Simulation summary

| Crystal | Symmetry | Case | Method | Density of states within about 0.4 eV of the Fermi level [states/eV per atom] |
|---|---|---|---|---|
| SrNi4In2 | I4/mcm | Sn substituting for In, 1 in 8 | HSEsol | 0.538 |